First-principles data

Calculations on SrMn3O6 in R3 with r2SCAN yield a volume of 12.9 Å³/atom.